First-principles data

1. trigonal Al5 B1 N6 in P3m1, at 5 GPa: DFT (r2SCAN) relative change in volume ΔV/V0 -2.116 %